DFT results

When monoclinic calcium actinium rhodium oxide (CaAc2RhO6) (space group P2_1/c) is calculated with HSE06, the calculated smallest direct gap is 1.69 eV.

We ran r2SCAN on tetragonal TiFeAl5 intermetallic (space group P4/mmm) and found that its shear modulus μ is 78.7 GPa, its modulus of elasticity in tension is 191 GPa, its Poisson ratio is 0.21, its mass density is 3.69 g/cm^3, its inverse volume compressibility is 111 GPa and its universal anisotropy index A^U is 0.05.